Simulation summary

1. splitting of chemisorbed SiHCl into adsorbed SiH and a chlorine adatom on Si-terminated Mo$_5$Si$_3$(110): rev-vdW-DF2 (remark: not checked against measurements) ΔE$_{rxn}$ (species adsorbed separately) -0.37 eV